DFT results

Si3N4 (P63/m), at 20 GPa, started as P63/m by r2SCAN (remark: doubtful: it includes the strain energy of another functional's geometry) -> ΔH relative to I-43d -0.310 meV per atom